With ωB97M-V without VV10//ωB97X-D3(BJ), we obtain for gaseous Ge(NH2)3 (name: triamidogermanium) (remark: not checked against measurements) an average static electronic dipole polarizability of 9.92 Å³.
With ωB97M-V without VV10//ωB97X-D3(BJ), we obtain for gaseous FeH(CO)3 (name: tricarbonylhydridoiron) (remark: not checked against measurements) an average static electronic dipole polarizability of 11.6 Å³.
With ωB97M-V without VV10//ωB97X-D3(BJ), we obtain for gaseous Hf(NH2)(NMe2) (name: amido(dimethylamido)hafnium) (remark: not checked against measurements) an average static electronic dipole polarizability of 18.5 Å³.
With ωB97M-V without VV10//ωB97X-D3(BJ), we obtain for gaseous BMeBr2 (name: dibromo(methyl)borane) (remark: not checked against measurements) an average static electronic dipole polarizability of 10.4 Å³.
Calculations on gaseous MoO(NH2) (name: amidooxomolybdenum) with ωB97M-V without VV10//ωB97X-D3(BJ) (remark: not checked against measurements) yield an average static electronic dipole polarizability of 9.18 Å³.
With ωB97M-V without VV10//ωB97X-D3(BJ), we obtain for gaseous RuClBr3 (name: tribromochlororuthenium) (remark: not checked against measurements) an average static electronic dipole polarizability of 19.3 Å³.
With ωB97M-V without VV10//ωB97X-D3(BJ), we obtain for gaseous TaF5(NMe3) (name: pentafluoro(trimethylamine)tantalum) (remark: not checked against measurements) an average static electronic dipole polarizability of 12.9 Å³.
Calculations on gaseous CrOF3 (name: trifluorooxochromium) with ωB97M-V without VV10//ωB97X-D3(BJ) (remark: not checked against measurements) yield an average static electronic dipole polarizability of 5.42 Å³.
With ωB97M-V without VV10//ωB97X-D3(BJ), we obtain for gaseous TaCl5(NH3) (name: amminepentachlorotantalum) (remark: not checked against measurements) an average static electronic dipole polarizability of 19.3 Å³.
Calculations on gaseous TiF4(SMe2) (name: (dimethyl sulfide)tetrafluorotitanium) with ωB97M-V without VV10//ωB97X-D3(BJ) (remark: not checked against measurements) yield an average static electronic dipole polarizability of 12.2 Å³.
With ωB97M-V without VV10//ωB97X-D3(BJ), we obtain for gaseous AlMe2(OiPr) (name: isopropoxodimethylaluminium (DMAI)) (remark: not checked against measurements) an average static electronic dipole polarizability of 13.9 Å³.
Calculations on gaseous SiF(NH2) (name: amidofluorosilicon) with ωB97M-V without VV10//ωB97X-D3(BJ) (remark: not checked against measurements) yield an average static electronic dipole polarizability of 5.97 Å³.
With ωB97M-V without VV10//ωB97X-D3(BJ), we obtain for gaseous HO2 (name: hydroperoxyl radical) (remark: not checked against measurements) an average static electronic dipole polarizability of 1.94 Å³.
Calculations on gaseous Co(CO)(NO)(N2) (name: carbonyl(dinitrogen)(nitrosyl)cobalt) with ωB97M-V without VV10//ωB97X-D3(BJ) (remark: not checked against measurements; spin-contaminated) yield an average static electronic dipole polarizability of 11.8 Å³.
Calculations on gaseous B(SiH3)Cl2 (name: dichloro(silyl)borane) with ωB97M-V without VV10//ωB97X-D3(BJ) (remark: not checked against measurements) yield an average static electronic dipole polarizability of 10.7 Å³.
With ωB97M-V without VV10//ωB97X-D3(BJ), we obtain for gaseous NbCl4(NHMe) (name: tetrachloro(methylamido)niobium) (remark: not checked against measurements) an average static electronic dipole polarizability of 19.0 Å³.